r2SCAN+SOC gives Cd at the Ga position in tetragonal TaCuGa2 in P4/mmm (1 in 16) a density of electronic states g(E) within roughly 0.4 eV on either side of the Fermi level of 0.217 states/eV per atom.
DFT-r2SCAN gives the monoclinic BaAgVTe3(001) surface in P2_1/m (9.5 Å film) a mean NN distance of 2.866 Å, a film thickness (nucleus to nucleus) of 7.290 Å and a shortest interatomic distance d_min of 2.685 Å.
DFT-PBEsol gives the monoclinic AgSn2Bi(010) surface in P2_1/m (13.0 Å film) a density of electronic states g(E) within roughly 0.2 eV on either side of the Fermi level of 0.625 states/eV per atom.
DFT-PBEsol predicts that a neutral vacancy on the H sublattice in fluorite-type plutonium dihydride (24-atom cell, H-rich) (remark: not the ground state) has a formation energy E_f of 1.08 eV.
DFT-r2SCAN predicts that neutral interstitial H in tetragonal CrNi6Sb in P4/mmm (32-atom cell) has a density of electronic states g(E) within roughly 0.4 eV on either side of the Fermi level of 0.920 states/eV per atom, a spin polarization near the Fermi level of 31.60 %, a total spin moment per cell of 12.06 μB and a maximum site-projected spin moment of 2.653 μB.
DFT-r2SCAN gives monoclinic K4AuCuAs2 in C2/m an electron effective mass m* of 0.39 m0.
PBEsol+D3(BJ) gives the (100) surface of BaSiTe3 in P-1 (11.3 Å film) (remark: doubtful: it includes the strain energy of another functional's geometry) an E_surf of 0.34 J/m².
PET-OMAD-S (machine-learned potential) predicts that Cd substituting for Ag in Au3Ag2Bi3 in P63/mcm (1 in 8) has a ΔE_sub of -0.34 eV.
DFT-r2SCAN gives the tetragonal NbMo2(110) surface in I4/mmm (6.7 Å film) a work function Φ of 4.63 eV.
r2SCAN+D3(BJ) predicts that Li at the Mg position (site 2 of 3) in monoclinic Mg5Zn3O8 in P2/m (1 in 10) has a total spin moment per cell of 0.944 μB and a maximum site-projected spin moment of 0.105 μB.
r2SCAN+D3(BJ) predicts that a nanosheet of monoclinic ZrSnS4 in C2/m (2 layers) has an electron affinity (EA) of 5.36 eV.
DFT (LDA) gives tetragonal Cs2TeCl4Br2 in I4/mmm (remark: doubtful: it includes the strain energy of another functional's geometry) a formation enthalpy of -1.54 eV/atom.
DFT-HSE06 predicts that cubic EuPtGe in P2_13 (remark: doubtful: it includes the strain energy of another functional's geometry) has a formation enthalpy of -0.98 eV/atom.
HISS+SOC gives the tetragonal Pb2Sn2S3Se(110) surface in P4mm (8.8 Å film) a calculated E_g of 0.99 eV.
HISS predicts that a neutral vacancy on the Cu sublattice (next to 4 Au and 8 Cu) in orthorhombic AuCu4 in Immm (35-atom cell) has a density of electronic states g(E) within roughly 0.4 eV on either side of the Fermi level of 0.215 states/eV per atom.
DFT-PBEsol gives Ho2PdZn in P4/mmm an atomic volume of 21.2 Å^3/atom.
DFT-r2SCAN gives orthorhombic HfNb2Pd15Si3 in Cmmm a formation enthalpy of -0.61 eV/atom.
PET-MAD-S 1.6 (machine-learned potential) gives TaNb2Mo2W in C2/m a polycrystalline transverse sound velocity of 2.276 km/s and a θ_D from elastic constants of 296.4 K.
DFT-r2SCAN gives the monoclinic Pt8PdAl2(001) surface in C2/m (11.9 Å film) a work function Φ of 4.96 eV.
vdW-DF gives Cu at the Au position in orthorhombic NbAu2 in Cmcm (1 in 24) a density of electronic states g(E) within roughly 0.4 eV on either side of the Fermi level of 0.651 states/eV per atom.
DFT-r2SCAN predicts that monoclinic Hf2Te3Se5 in Pm has a volumetric mass density of 6.776 g/cc, a mean NN distance of 2.671 Å, a lattice parameter along the a axis of 6.152 Å, a unit cell dimension b of 7.100 Å, a cell length c of 6.367 Å and an angle β between the conventional lattice vectors a and c of 91.28 degrees.
DFT-PBEsol predicts that neutral antisite Sc on the Sn sublattice in tetragonal YScSn in P4/nmm (24-atom cell) has a density of electronic states g(E) within roughly 0.4 eV on either side of the Fermi level of 1.125 states/eV per atom.
rev-vdW-DF2 gives a neutral vacancy on the Zr sublattice (site 1 of 2) in monoclinic HfZr2TaSe8 in P2/m (24-atom cell) a density of electronic states g(E) within roughly 0.4 eV on either side of the Fermi level of 0.559 states/eV per atom.
DFT-HSE06 gives Al at the Ga position in hexagonal Au2Ga2Sn in P6_3/mmc (1 in 12) a density of electronic states g(E) within roughly 0.4 eV on either side of the Fermi level of 0.252 states/eV per atom.